Crystal & Symmetry & Method & Ratio of the best direction's lattice thermal conductivity to the worst's at 300 K by the Boltzmann equation in r2SCAN & Lattice thermal conductivity in its worst direction at 300 K by the Boltzmann equation in r2SCAN [W/(m K)] & Mean width of the phonons, as a share of their frequency, at 300 K by the Boltzmann equation in r2SCAN [%] & Mean lattice thermal conductivity at 300 K by the Boltzmann equation in r2SCAN [W/(m K)] \\
\hline
Cu$_2$SiTe$_3$ & Cc & Boltzmann equation in r2SCAN+rVV10 & 1.07 & 6.78 & 1.22 & 6.99 \\